{"compound": "Ba2Si5N8", "space_group": "Pmn21", "system": "hole transport", "method": "HSE06 + spin-orbit coupling", "Seebeck coefficient at 600 K and a carrier concentration of 1e+18 cm⁻³ [μV K⁻¹]": 737, "Seebeck coefficient at 600 K and a carrier concentration of 1e+19 cm⁻³ [μV K⁻¹]": 538, "Seebeck coefficient at 600 K and a carrier concentration of 1e+20 cm⁻³ [μV K⁻¹]": 340, "Seebeck coefficient at 600 K and a carrier concentration of 1e+21 cm⁻³ [μV K⁻¹]": 142}
{"compound": "TlNdSe2", "space_group": "R-3m", "method": "r2SCAN + spin-orbit coupling", "n_i(900 K) [cm^-3]": 1.9e+16}
{"compound": "Sr2V2O7", "space_group": "C2/m", "method": "r²SCAN", "E_f [eV/atom]": -3.01}
{"compound": "KLa2NbO6", "space_group": "C2/m", "system": "calculated at 300 K", "method": "r²SCAN", "lattice thermal conductivity κ_L in the a direction [W m⁻¹ K⁻¹]": 3.9, "phonon thermal conductivity along b [W m⁻¹ K⁻¹]": 4.6, "phonon thermal conductivity parallel to c [W m⁻¹ K⁻¹]": 3.1}
{"compound": "Ba2CaPd3O6", "space_group": "Fmmm", "method": "r²SCAN", "rms vibrational amplitude of barium along a single axis at T = 298 K [angstrom]": 0.138, "rms vibrational amplitude of calcium along a single axis at T = 298 K [angstrom]": 0.095, "rms vibrational amplitude of palladium along a single axis at T = 298 K [angstrom]": 0.086, "rms vibrational amplitude of oxygen along a single axis at T = 298 K [angstrom]": 0.103}
{"compound": "SrTi2O5", "space_group": "Cmcm", "method": "r²SCAN", "strongest IR peak position [cm⁻¹]": 211, "IR intensity of the most intense mode [km/mol]": 3030, "total infrared absorption intensity [km/mol]": 13319, "frequency of the highest polar LO mode [cm⁻¹]": 757}
{"compound": "cordylite-(Ce) NaBaCe2(CO3)4F", "method": "r2SCAN+U", "mean on-site interatomic force constant (IFC) for Na [N/m]": 54, "mean on-site interatomic force constant (IFC) for Ba [N/m]": 69, "mean on-site interatomic force constant (IFC) for Ce [N/m]": 180, "mean on-site interatomic force constant (IFC) for C [N/m]": 905, "mean on-site interatomic force constant (IFC) for O [N/m]": 388, "mean on-site interatomic force constant (IFC) for F [N/m]": 63}
{"compound": "SiO2", "space_group": "C2221", "system": "electrons in the conduction band", "method": "r2SCAN + spin-orbit coupling", "(PF/τ)_max (300 K) [×10¹⁰ W/(m K² s)]": 3.1, "(PF/τ)_max (600 K) [×10¹⁰ W/(m K² s)]": 8.7, "(PF/τ)_max (900 K) [×10¹⁰ W/(m K² s)]": 16}
{"compound": "InP3", "space_group": "R-3m", "system": "hole transport", "method": "r2SCAN + spin-orbit coupling", "remark": "The undoped crystal's own electrons and holes change the coefficient by 10 μV/K or more up to 10²¹ per cm³ at 300 K, up to 10²¹ at 600 K and up to 10²¹ at 900 K, and the second set's often at heavier doping and lower temperature too. Those values hang on the overlap, and on giving electrons and holes the same relaxation time. r2SCAN can close a real gap. HSE06 gives these bands no gap", "Seebeck coefficient at 600 K and a carrier concentration of 1e+18 cm⁻³ [μV K⁻¹]": 23, "Seebeck coefficient at 600 K and a carrier concentration of 1e+19 cm⁻³ [μV K⁻¹]": 23, "Seebeck coefficient at 600 K and a carrier concentration of 1e+20 cm⁻³ [μV K⁻¹]": 28, "Seebeck coefficient at 600 K and a carrier concentration of 1e+21 cm⁻³ [μV K⁻¹]": 43}
{"compound": "SrCa2Rh", "space_group": "Cmcm", "system": "Rh 3d5/2 photoelectron line", "method": "HSE", "XPS binding energy referenced to E_F [eV]": 304.19}
{"compound": "PtS2", "space_group": "R-3m", "system": "hole transport", "method": "r2SCAN + spin-orbit coupling", "remark": "The undoped crystal's own electrons and holes change the coefficient by 10 μV/K or more up to 10¹⁸ per cm³ at 900 K, and the second set's often at heavier doping and lower temperature too. Those values hang on the gap, and on giving electrons and holes the same relaxation time. r2SCAN usually makes a gap too narrow. HSE06 gives these bands a gap of 1.77 eV", "Seebeck coefficient at 600 K and a carrier concentration of 1e+18 cm⁻³ [μV K⁻¹]": 785, "Seebeck coefficient at 600 K and a carrier concentration of 1e+19 cm⁻³ [μV K⁻¹]": 587, "Seebeck coefficient at 600 K and a carrier concentration of 1e+20 cm⁻³ [μV K⁻¹]": 389, "Seebeck coefficient at 600 K and a carrier concentration of 1e+21 cm⁻³ [μV K⁻¹]": 193}
{"compound": "MgInGaF6", "space_group": "P312", "method": "r²SCAN", "frequency of the highest polar LO mode [cm⁻¹]": 559}
{"compound": "RbMo3Se3", "space_group": "P63/m", "method": "HSE06 + spin-orbit coupling", "intrinsic a-axis conductivity per unit relaxation time (σ_a/τ) at room temperature [×10¹⁸ per Ω m s]": 0.020, "intrinsic a-axis conductivity per unit relaxation time (σ_a/τ) at T = 600 K [×10¹⁸ per Ω m s]": 0.022, "intrinsic a-axis conductivity per unit relaxation time (σ_a/τ) at T = 900 K [×10¹⁸ per Ω m s]": 0.028, "undoped conductivity σ along lattice vector c divided by scattering time τ at room temperature [×10¹⁸ per Ω m s]": 180, "undoped conductivity σ along lattice vector c divided by scattering time τ at 600 K [×10¹⁸ per Ω m s]": 220, "undoped conductivity σ along lattice vector c divided by scattering time τ at 900 K [×10¹⁸ per Ω m s]": 220}
{"compound": "CaWO4", "space_group": "I41/amd", "method": "r²SCAN", "strongest IR peak position [cm⁻¹]": 842, "IR intensity of the most intense mode [km/mol]": 1691, "total infrared absorption intensity [km/mol]": 3424, "frequency of the highest polar LO mode [cm⁻¹]": 936}
{"compound": "Ca6GeO8", "space_group": "Fm-3m", "system": "hole transport", "method": "r2SCAN + spin-orbit coupling", "Seebeck coefficient at room temperature and a carrier concentration of 1e+18 cm⁻³ [μV K⁻¹]": 751, "Seebeck coefficient at room temperature and a carrier concentration of 1e+19 cm⁻³ [μV K⁻¹]": 553, "Seebeck coefficient at room temperature and a carrier concentration of 1e+20 cm⁻³ [μV K⁻¹]": 356, "Seebeck coefficient at room temperature and a carrier concentration of 1e+21 cm⁻³ [μV K⁻¹]": 168}
{"compound": "ordered Mg0.9375Zn0.0625O", "space_group": "P4/mmm", "system": "electrons in the conduction band", "method": "r2SCAN + spin-orbit coupling", "Seebeck coefficient at 900 K and a carrier concentration of 1e+18 cm⁻³ [μV K⁻¹]": -510, "Seebeck coefficient at 900 K and a carrier concentration of 1e+19 cm⁻³ [μV K⁻¹]": -314, "Seebeck coefficient at 900 K and a carrier concentration of 1e+20 cm⁻³ [μV K⁻¹]": -137}
{"compound": "TbCuPb", "space_group": "P63mc", "system": "hole transport", "method": "HSE", "Seebeck coefficient at 600 K and a carrier concentration of 1e+18 cm⁻³ [μV K⁻¹]": -20, "Seebeck coefficient at 600 K and a carrier concentration of 1e+19 cm⁻³ [μV K⁻¹]": -20, "Seebeck coefficient at 600 K and a carrier concentration of 1e+20 cm⁻³ [μV K⁻¹]": -19, "Seebeck coefficient at 600 K and a carrier concentration of 1e+21 cm⁻³ [μV K⁻¹]": 6}
{"compound": "Lu2Zr2O7", "space_group": "C2/m", "system": "electrons", "method": "HSE06 + spin-orbit coupling", "(PF/τ)_max (300 K) [×10¹⁰ W/(m K² s)]": 2.9, "(PF/τ)_max (600 K) [×10¹⁰ W/(m K² s)]": 8.0, "(PF/τ)_max (900 K) [×10¹⁰ W/(m K² s)]": 14}
{"compound": "Mg2TiRh5B2", "space_group": "P4/mbm", "system": "holes", "method": "HSE06 + spin-orbit coupling", "Seebeck coefficient at 900 K and a carrier concentration of 1e+18 cm⁻³ [μV K⁻¹]": 7, "Seebeck coefficient at 900 K and a carrier concentration of 1e+19 cm⁻³ [μV K⁻¹]": 7, "Seebeck coefficient at 900 K and a carrier concentration of 1e+20 cm⁻³ [μV K⁻¹]": 6, "Seebeck coefficient at 900 K and a carrier concentration of 1e+21 cm⁻³ [μV K⁻¹]": 4}
{"compound": "FeSn(PO4)2", "space_group": "P21/m", "method": "r2SCAN+U", "phonon free energy F_ph(50 K) [meV per atom]": 90, "phonon free energy F_ph(100 K) [meV per atom]": 89, "phonon free energy F_ph(200 K) [meV per atom]": 82, "phonon free energy F_ph(298 K) [meV per atom]": 68, "phonon free energy F_ph(600 K) [meV per atom]": -6, "phonon free energy F_ph(1000 K) [meV per atom]": -154}
{"compound": "SrAl2S4", "space_group": "Cccm", "system": "holes", "method": "HSE06 + spin-orbit coupling", "Seebeck coefficient at 900 K and a carrier concentration of 1e+18 cm⁻³ [μV K⁻¹]": 761, "Seebeck coefficient at 900 K and a carrier concentration of 1e+19 cm⁻³ [μV K⁻¹]": 562, "Seebeck coefficient at 900 K and a carrier concentration of 1e+20 cm⁻³ [μV K⁻¹]": 364, "Seebeck coefficient at 900 K and a carrier concentration of 1e+21 cm⁻³ [μV K⁻¹]": 171}
{"compound": "Ba3WO6", "space_group": "R-3", "method": "r²SCAN", "barium phonon band centre [cm⁻¹]": 105, "tungsten phonon band centre [cm⁻¹]": 179, "oxygen phonon band centre [cm⁻¹]": 380}
{"compound": "SrAl2SiO3N2", "space_group": "P212121", "system": "holes", "method": "r2SCAN + spin-orbit coupling", "remark": "The holes are so heavy that they may hop rather than move in bands, which the calculation assumes", "Seebeck coefficient at 900 K and a carrier concentration of 1e+18 cm⁻³ [μV K⁻¹]": 803, "Seebeck coefficient at 900 K and a carrier concentration of 1e+19 cm⁻³ [μV K⁻¹]": 605, "Seebeck coefficient at 900 K and a carrier concentration of 1e+20 cm⁻³ [μV K⁻¹]": 406, "Seebeck coefficient at 900 K and a carrier concentration of 1e+21 cm⁻³ [μV K⁻¹]": 208}
{"compound": "CuCr2Te4", "space_group": "Fd-3m", "method": "r2SCAN+rVV10", "DOS at the Fermi level (SOC included) [per eV per atom]": 0.29}